Task: estimate the r2SCAN with spin-orbit coupling result for Nb3TeBr7 in P3m1.
Answer: coefficient of the k-linear term in the valence-band-edge spin splitting calculated with r2SCAN 0.05 eV Å and valley splitting energy at the top of the valence band with the r2SCAN meta-GGA 0.000 meV